{"compound": "hydroxylated α-Al2O3 (0001) facet with bridge-bonded OH at a surface concentration of 15.3/nm²", "system": "surface Al atom (bonded to 6 O, and to Al of the adsorbate; 3.1 Å below the adsorbate-free surface's top heavy atom) beside the adsorbed product of the step O-H* + (O)2AlEt* → (O)3Al* + C2H6 (earlier: AlEt3 monomer binds at O-H and loses Et as C2H6, then the grafted group loses Et as C2H6 to another O-H), coverage = 0.73/nm2", "method": "HSE06 ΔSCF on r²SCAN+rVV10 geometries", "remark": "its lab check passed, but had no case like this; the product may have lower forms", "Al 2p3/2 relative binding energy (substrate line set to zero) [eV]": 0.10}